Simulation summary

DFT-r2SCAN predicts that an In atom (bonded to 6 O at 2.12 to 2.52 Å) in amorphous InGaZnO4 (defect-free, quenched sample 6) (remark: such values missed their lab check, which had only other elements; a learned potential made the glass) has a quadrupole coupling C_Q of ¹¹⁵In of -182 MHz and a field-gradient asymmetry η of 0.52.